DFT results

Q: What does PBEsol give for SnSi<sub>4</sub>C<sub>5</sub> (P3m1) (+1.6% (0001) biaxial strain)?
A: The lowest optical phonon at the zone centre (negative if imaginary) is 102.5 cm⁻¹.

Q: What does PBE give for PbTiSr<sub>2</sub>O<sub>6</sub> (P4/mmm)?
A: The density is 6.263 g/cm³, the mean distance to the nearest neighbour is 2.162 Å, the lattice constant a is 4.125 Å, the lattice constant c is 8.199 Å and the mean distance from the Pb site to its 6 nearest neighbours is 2.107 Å.